a single Nb impurity on a lattice site in the uppermost plane of the stepped (321) surface of Mo was studied in rev-vdW-DF2, where its vertical position of Nb above the clean surface's outermost atoms equals 0.12 Å, its Nb off-centering distance equals 0.12 Å, its closest niobium–molybdenum contact distance equals 2.63 Å, its Bader net atomic charge Q(Nb) equals 0.32 e and its maximum host-atom displacement equals 0.02 Å.